DFT results

crystal & space group & system & theory & remark & highest zone-center phonon frequency [cm⁻¹] \\
\hline
cubic perovskite BaMoO$_3$ & Pm-3m & at 20 GPa & WC & without LO-TO splitting & 708 \\